Computed values

| compound | system | method | remark | log10 of the forward rate constant in s⁻¹ (200 °C, per site at unit coverages) | log10 of the forward rate constant in s⁻¹ (300 °C, per site at unit coverages) | log10 of the forward rate constant in s⁻¹ (400 °C, per site at unit coverages) |
|---|---|---|---|---|---|---|
| TaCl5* + Al* → TaCl4* + AlCl* on Al3Ta(110) (Al termination, precovered with 17.2 Al per nm²) | in-plane cell area 1.4 nm² | harmonic transition-state theory on optB88-vdW//rev-vdW-DF2 | the same calculation in rev-vdW-DF2 missed its lab check on clean surfaces' barriers; an adsorbed state may be short-lived; may be too fast, as any rise to the separated fragments isn't counted | 12.8 | 13.0 | 13.1 |